Computed values

At the optB88-vdW level, Hf-site W in MgHfZrZn in #99 (1 in 8) shows a mean density of states in a window of roughly ±0.4 eV centred on E_F of 0.719 states/eV per atom. At the SCAN+rVV10 level, ordered HfS₁.₂₅Te₀.₇₅ in #6 shows a mean density of states in a window of roughly ±0.4 eV centred on E_F of 0.130 states/eV per atom. According to DFT-PBEsol, As substituting for Ti in Ti3Sn in Pm-3m (1 in 24) has a mean density of states in a window of roughly ±0.4 eV centred on E_F of 1.321 states/eV per atom. According to hybrid DFT (HSE06), Pb substituting for Bi in Ba2SnBiO6 in Fm-3m (1 in 4) has a mean density of states in a window of roughly ±0.4 eV centred on E_F of 0.080 states/eV per atom. At the HSE12s level, a neutral As interstitial in Mo4As3P in Pm (32-atom cell) shows a mean density of states in a window of roughly ±0.4 eV centred on E_F of 0.457 states/eV per atom. At the DFT-PBEsol level, Fe₅CoNi₂ in #1 (close pair) shows a mean density of states in a window of roughly ±0.4 eV centred on E_F of 1.027 states/eV per atom, a spin polarization ratio near the Fermi energy of -39.77 %, a total spin magnetic moment of the cell of 31.46 μ_B, a largest on-site spin moment of 2.583 μ_B and an E(pair) − E(isolated defects) of 0.073 eV. At the DFT (r2SCAN) level, a neutral Ge vacancy (site 1 of 6) in SnGe₆ in #166 (42-atom cell) shows a mean density of states in a window of roughly ±0.4 eV centred on E_F of 0.150 states/eV per atom. At the hybrid DFT (HSE06) level, a neutral N vacancy (site 1 of 2) in Y₄ZnN₃ in #194 (48-atom cell) shows a mean density of states in a window of roughly ±0.4 eV centred on E_F of 0.348 states/eV per atom. At the SCAN+rVV10 level, Ru-site Pb in CsCl-type RuSi (25% Pb) shows a mean density of states in a window of roughly ±0.4 eV centred on E_F of 0.380 states/eV per atom. According to DFT (LDA), Rh3Pt5 in I4/mmm has a mean density of states in a window of roughly ±0.4 eV centred on E_F of 1.604 states/eV per atom. At the r²SCAN+SOC level, Si-site Sn in SrAuSi in #187 (1 in 8) shows a mean density of states in a window of roughly ±0.4 eV centred on E_F of 0.476 states/eV per atom. According to hybrid DFT (HSE06), a neutral N vacancy (next to 1 Mo, 2 Ti and 3 Zr) in Zr₃TiMo₂N₆ in #2 (36-atom cell) has a mean density of states in a window of roughly ±0.4 eV centred on E_F of 0.293 states/eV per atom.